First-principles data

formula; system; theory; remark; Zn 1s BE shift (initial state only) vs. mean Zn BE of the defect-free film [eV]; initial-state contribution to the Zn 1s binding energy shift, referenced to the same atom with no defect present [eV]
amorphous InZnO_x (In/Zn = 1/5); "Zn atom (bonded to 4 O; 3.36 Å from the defect) at interstitial H (charge -1; as H on metal; nearest metals Zn at 1.7 Å, Zn at 1.7 Å, Zn at 1.9 Å, Zn at 3.1 Å and Zn at 3.2 Å)"; r2SCAN; "not checked against measurements; a learned potential made the glass; usually not the lowest form at this charge; without the cell's charged background, about 0.2 eV higher per unit of positive charge; with the core hole its sign may differ"; 0.25; 0.19